Crystal & Symmetry & System & Functional & Result & measured \\
\hline
MgGaInO$_4$ & No. 160 & - & WC & calculated E$_g$ (direct) 2.146 eV & - \\
Ba2AlSbO6 & P4/mmm & - & DFT (PBE) & calculated energy gap 0.00 eV & - \\
ZnO (zinc oxide) & No. 166 & on the lattice of NiO & DFT (PBEsol) & bulk modulus 301 GPa & unstrained ZnO (zincite, P63mc): bulk modulus = 139.4 GPa (polycrystal, 298 K, adiabatic, 99% dense, ultrasonic interferometry) \\
MoTiN & No. 119 & - & DFT-LDA & mean atomic volume 11.4 Å3/atom & - \\